Computed values

| Crystal | Space group | System | Theory | Remark | Result |
|---|---|---|---|---|---|
| In8P6AsSb | Amm2 | neutral In vacancy (next to 1 As, 2 P and 1 Sb), 32-atom cell | r²SCAN | doubtful | net spin magnetic moment per cell 0.481 μ_B; largest local magnetic moment (spin contribution) 0.050 μ_B |
| Ni2GeO4 | Fd-3m | selenium-for-germanium substitution (Se_Ge), 1 in 8 | PBEsol+U | - | net spin magnetic moment per cell 32 μ_B; largest local magnetic moment (spin contribution) 1.688 μ_B |
| HgCr2O4 | I41/amd | neutral hydrogen interstitial (H_i), 28-atom cell | GGA-PBEsol | doubtful | net spin magnetic moment per cell 0.257 μ_B; largest local magnetic moment (spin contribution) 2.326 μ_B |
| VW2TaS8 | P3m1 | neutral tungsten vacancy defect (Va_W) (site 2 of 2), 36-atom cell | r²SCAN+D3(BJ) | doubtful | net spin magnetic moment per cell 4.107 μ_B |
| Ti6Al2O | Fm-3m | neutral Al vacancy, 36-atom cell | GGA-PBEsol | doubtful: the moment doesn't fit the electron count, so bands are partly filled on this k-mesh | net spin magnetic moment per cell 3.444 μ_B; largest local magnetic moment (spin contribution) 0.116 μ_B |
| ZnTiF6 | Fm-3m | neutral interstitial titanium (Ti_i), 32-atom cell | DFT-LDA | - | net spin magnetic moment per cell 4 μ_B; largest local magnetic moment (spin contribution) 1.465 μ_B |
| Na5NpO6 | C2/m | nitrogen-for-oxygen substitution (N_O) (site 1 of 2), 1 in 18 | r²SCAN | - | net spin magnetic moment per cell 1 μ_B; largest local magnetic moment (spin contribution) 0.676 μ_B |
| CsNiF3 | R3m | cobalt-for-nickel substitution (Co_Ni) (site 1 of 2), 1 in 6 | AM05 | - | net spin magnetic moment per cell 5 μ_B; largest local magnetic moment (spin contribution) 2.640 μ_B |
| scheelite-type YVO4 | - | neutral antisite vanadium on the yttrium sublattice, 24-atom cell | AM05 | - | net spin magnetic moment per cell 2 μ_B; largest local magnetic moment (spin contribution) 1.815 μ_B |
| Sr6PdNi | P-31c | platinum-for-palladium substitution (Pt_Pd), 1 in 4 | r²SCAN+rVV10 | doubtful | net spin magnetic moment per cell 0.000 μ_B |
| SrSiO3 | P-1 | Cr substituting for Si (site 3 of 3), 1 in 6 | GGA-PBEsol | - | net spin magnetic moment per cell 2 μ_B; largest local magnetic moment (spin contribution) 1.476 μ_B |
| NaLiMnS2 | P1 | neutral lithium vacancy defect (v_Li), 30-atom cell | mBEEF | doubtful | net spin magnetic moment per cell 0.403 μ_B; largest local magnetic moment (spin contribution) 4.328 μ_B |
| MgTi2O5 | C2/c | bismuth-for-titanium substitution (Bi_Ti), 1 in 12 | r²SCAN | - | net spin magnetic moment per cell 1 μ_B; largest local magnetic moment (spin contribution) 0.158 μ_B |
| K4H3F | I4/mmm | neutral hydrogen vacancy defect (v_H) (site 2 of 2), 32-atom cell | PBEsol+D3(BJ) | - | net spin magnetic moment per cell 1 μ_B; largest local magnetic moment (spin contribution) 0.016 μ_B |
| In7AlAs3Sb5 | P3m1 | Sn substituting for Al, 1 in 4 | GGA-PBEsol | doubtful: the moment doesn't fit the electron count, so bands are partly filled on this k-mesh | net spin magnetic moment per cell 0.660 μ_B; largest local magnetic moment (spin contribution) 0.101 μ_B |
| wolframite-type ZnWO4 | - | antimony-for-zinc substitution (Sb_Zn), 1 in 4 | r²SCAN | - | net spin magnetic moment per cell 1 μ_B; largest local magnetic moment (spin contribution) 0.172 μ_B |
| Sr3CoRuO6 | R-3c | iron-for-ruthenium substitution (Fe_Ru), 1 in 4 | r²SCAN | - | net spin magnetic moment per cell 20 μ_B; largest local magnetic moment (spin contribution) 2.683 μ_B |
| KAgF4 | I4/mcm | neutral K vacancy, 24-atom cell | PBEsol+D3(BJ) | - | net spin magnetic moment per cell 0.989 μ_B; largest local magnetic moment (spin contribution) 0.097 μ_B |
| AlB2PAs2 | Imm2 | neutral arsenic vacancy defect (v_As), 30-atom cell | r²SCAN+rVV10 | - | net spin magnetic moment per cell 1 μ_B; largest local magnetic moment (spin contribution) 0.227 μ_B |
| KFeSe2 | C2/c | titanium-for-iron substitution (Ti_Fe), 1 in 8 | GGA-PBEsol | doubtful: the moment doesn't fit the electron count, so bands are partly filled on this k-mesh | net spin magnetic moment per cell 3.831 μ_B; largest local magnetic moment (spin contribution) 2.827 μ_B |
| grossite (CaAl4O7) | - | carbon-for-oxygen substitution (C_O) (site 1 of 4), 1 in 28 | r²SCAN+D3(BJ) | - | net spin magnetic moment per cell 2 μ_B; largest local magnetic moment (spin contribution) 1.038 μ_B |
| KLiPdCl6 | P312 | neutral interstitial chlorine (Cl_i), 27-atom cell | GGA-PBEsol | - | net spin magnetic moment per cell 1 μ_B; largest local magnetic moment (spin contribution) 0.185 μ_B |
| delafossite CuInO2 | R-3m | bismuth-for-copper substitution (Bi_Cu), 1 in 7 | WC | doubtful: the moment doesn't fit the electron count, so bands are partly filled on this k-mesh | net spin magnetic moment per cell 1.336 μ_B; largest local magnetic moment (spin contribution) 0.433 μ_B |
| BaVO2H | Pmmm | nitrogen-for-oxygen substitution (N_O), 1 in 12 | HSEsol | - | net spin magnetic moment per cell 11 μ_B; largest local magnetic moment (spin contribution) 1.569 μ_B |
| α-UOF4 | - | neutral oxygen vacancy defect (v_O), 36-atom cell | PBEsol+U | - | net spin magnetic moment per cell 2 μ_B; largest local magnetic moment (spin contribution) 1.074 μ_B |
| Y2PTe | P63/mmc | Dy substituting for Y, 1 in 16 | HISS | - | net spin magnetic moment per cell 7.531 μ_B; largest local magnetic moment (spin contribution) 5.084 μ_B |
| V2TiMoS8 | Pmm2 | phosphorus-for-sulfur substitution (P_S) (next to 2 Mo and 1 V), 6.25% P | M06-SX | doubtful | net spin magnetic moment per cell 1.029 μ_B; largest local magnetic moment (spin contribution) 1.159 μ_B |
| hexagonal LiO | P63/mmc | zinc-for-lithium substitution (Zn_Li) (site 1 of 2), 1 in 36 | GGA-PBEsol | - | net spin magnetic moment per cell 0.926 μ_B; largest local magnetic moment (spin contribution) 0.063 μ_B |
| Y4Al4O11 | Pm | zirconium-for-yttrium substitution (Zr_Y) (site 1 of 4), 1 in 8 | GGA-PBEsol | - | net spin magnetic moment per cell 1 μ_B; largest local magnetic moment (spin contribution) 0.455 μ_B |
| GeS2 | P42/nmc | Ta substituting for Ge, 1 in 8 | DFT-LDA | doubtful | net spin magnetic moment per cell 0.000 μ_B; largest local magnetic moment (spin contribution) 0.001 μ_B |
| Cs4Cu2SbBi | Amm2 | zinc-for-copper substitution (Zn_Cu), 25% Zn | r²SCAN+D4 | - | net spin magnetic moment per cell 0.989 μ_B; largest local magnetic moment (spin contribution) 0.094 μ_B |
| α-Si3N4 | - | indium-for-silicon substitution (In_Si) (site 2 of 2), 1 in 12 | TASK | - | net spin magnetic moment per cell 1 μ_B; largest local magnetic moment (spin contribution) 0.223 μ_B |